{"formula": "Al(acac)* → Al* + acac* on the Ir(111) surface", "case": "acac: acetylacetonate", "xc": "r2SCAN+rVV10//rev-vdW-DF2", "remark": "this method puts whole depositions too far uphill", "surface reaction energy ΔE, each adsorbate in its own cell [eV]": 1.45}
{"formula": "pristine Ru(0001)", "case": "reaction Ru(EtCp)2 → C14H17Ru* + H* (by C-H scission; Ru(EtCp)2 = bis(ethylcyclopentadienyl)ruthenium) at a full inhibitor layer of ethanethiol (bound by EtSH → C2H5S* + ½ H2; 6.3 per nm²), less one molecule per cell,, A = 1.57 nm², P = 10 Pa", "xc": "transition-state theory on optB88-vdW//r2SCAN+rVV10", "remark": "not checked against measurements; an unconfirmed saddle; with estimated vibrations", "Arrhenius E_a of the reaction from the adsorbed state at 250 °C [eV]": 0.99, "log10 of the first-order rate constant for reaction of the adsorbed species, in s⁻¹, at 250 °C": 3.3, "log k_b (base 10, backward reaction, s⁻¹) at 250 °C": 9.1, "log10 of the reaction probability per impingement at T = 250 °C": -8.5}
{"formula": "crystalline SbI3", "case": "crystal of discrete molecules packed in R-3, 2 f.u. in the primitive cell", "xc": "PBE0-D4//rev-vdW-DF2", "remark": "the same calculation in rev-vdW-DF2 missed its lab check on differences between like compounds; melting and decomposition are ignored; the crystal's bond lengths may be wrong, to judge by measurements; the molecule's bonding changes as it leaves the crystal", "common logarithm of the equilibrium vapor pressure in Pa at 25 °C": -5.5, "common logarithm of the equilibrium vapor pressure in Pa at 200 °C": 1.9, "common logarithm of the equilibrium vapor pressure in Pa at 250 °C": 3.0, "common logarithm of the equilibrium vapor pressure in Pa at 300 °C": 4.0, "sublimation temperature at 1 Torr vapor pressure [K]": 483}
{"formula": "reaction MoCl5(g) + 5/4 CH3OH(g) → Mo(s) + 5/4 CO(g) + 5 HCl(g)", "xc": "ωB97M-V with measured sublimation enthalpies", "remark": "this method missed its lab check", "heat of reaction at 298 K (ΔH) [eV]": 0.17}
{"formula": "amorphous HfO2 with 6.7 OH per nm²", "case": "reaction C2H5* → C2H4 + H* at a full inhibitor layer of iodoethane (bound by EtI → C2H5* + I*; 1.7 per nm²), 1.19 nm² cell", "xc": "r2SCAN+rVV10", "remark": "one patch of a glass that a learned potential made", "length of the new H-O bond in the product [angstrom]": 0.97}
{"formula": "Sn substituting for Mo in free-standing monolayer 2H-MoS2", "xc": "HSE06", "remark": "the spin is unsure; such sites, shapes and spins missed their lab check", "spin magnetic moment per supercell, charge state +1 [μB]": 3, "spin magnetic moment per supercell, charge state 0 [μB]": 2}
{"formula": "oxygen vacancy point defect in non-crystalline InGaZnO4", "case": "mean of 5 O sites, each with 2 In + 1 Zn nearest neighbours, E_F = CBM, against ½O2", "xc": "HSE06", "remark": "a learned potential made the glass; not checked against measurements", "E_f (q = +2) [eV]": 2.92}
{"formula": "free pair of neutral boron and barium atoms", "case": "lowest-energy state found, with respect to the isolated atoms", "xc": "scalar-relativistic ωB97M-V", "remark": "not checked against measurements", "interatomic potential at 0.15 Å [eV]": 9151.3, "interatomic potential at 0.2 Å [eV]": 5306.9, "interatomic potential at 0.25 Å [eV]": 3293.6, "interatomic potential at 0.3 Å [eV]": 2171.9, "interatomic potential at 0.35 Å [eV]": 1514.2, "interatomic potential at 0.4 Å [eV]": 1100.4}